Computed values

Q: What does r2SCAN+rVV10 give for isolated V atom on substrate-free 1T-PtS₂ single layer with a cross-layer S vacancy pair on nearest-neighbour top and bottom sites (transition state for permeation through the layer)?
A: The distance from the sheet's mid-plane is 1.29 Å, the Bader charge of V is 1.31 e, the Hirshfeld moment of V is 1.78 μB, the net spin moment is 1 μB, the shortest V-Pt distance is 2.33 Å and the deformation energy of the sheet is 1.50 eV.

Q: What does r2SCAN+rVV10 give for isolated Ga atom on free-standing monolayer 1H-MoS₂ with one ring bounded by three vacant S columns (in its adsorbed configuration) (remark: this method missed its lab check)?
A: The distance from the sheet's mid-plane is 2.14 Å.

Task: estimate the r2SCAN+rVV10 result for one F atom on suspended 1H-WSe₂ monolayer with a closest-spaced top–bottom pair of Se vacancies (in the landing configuration).
Answer: distance from the sheet's mid-plane 1.37 Å, Bader charge of F -0.71 e, magnetic moment in the PAW sphere of F 0.00 μB, shortest distance from the guest F to the sheet's W 2.19 Å, largest displacement of an atom of the sheet 0.17 Å and net spin moment 1 μB

Q: What does r2SCAN+rVV10 give for one cadmium atom on free-standing monolayer 1H-WSe₂ with a vacancy of one tungsten and all its six selenium neighbours (in its adsorbed configuration) (remark: this method missed its lab check)?
A: The distance from the sheet's mid-plane is 0.00 Å.

Q: What does r2SCAN+rVV10 give for an isolated Nb atom on suspended graphene with a 555-777 reconstructed double vacancy (transition state for permeation through the layer)?
A: The distance from the sheet's mid-plane is 0.37 Å, the Bader charge of Nb is 1.69 e, the shortest Nb-C distance is 1.94 Å and the deformation energy of the sheet is 9.60 eV.

Task: estimate the r2SCAN+rVV10 result for one Si atom on free-standing graphene with a V_6 pore formed by removing one hexagonal ring (in the landing configuration).
Answer: distance from the sheet's mid-plane 0.35 Å, Bader charge of Si 1.41 e, magnetic moment in the PAW sphere of Si 0.04 μB, shortest distance from the guest Si to the sheet's C 1.90 Å and largest displacement of an atom of the sheet 0.15 Å

Q: What does r2SCAN+rVV10 give for a single In atom on unsupported pristine single-layer graphene at 4% equibiaxial tensile strain (transition state for permeation through the layer)?
A: The distance from the sheet's mid-plane is 1.26 Å, the Bader charge of In is 1.17 e, the Hirshfeld moment of In is 0.29 μB, the net spin moment is 1 μB, the shortest In-C distance is 2.12 Å and the deformation energy of the sheet is 12.23 eV.

Task: estimate the r2SCAN+rVV10 result for one Cl atom on suspended 1H-WSe₂ monolayer with a closest-spaced top–bottom pair of Se vacancies (in the landing configuration).
Answer: distance from the sheet's mid-plane 1.72 Å, Bader charge of Cl -0.57 e, magnetic moment in the PAW sphere of Cl 0.00 μB, shortest distance from the guest Cl to the sheet's W 2.44 Å, largest displacement of an atom of the sheet 0.25 Å and net spin moment 1 μB